Calculated properties

r2SCAN+rVV10//rev-vdW-DF2 gives the reaction SiClCH3* → SiCH3* + Cl* on Mo(110) (remark: not checked against measurements) a reaction energy (each species adsorbed separately) of -1.77 eV.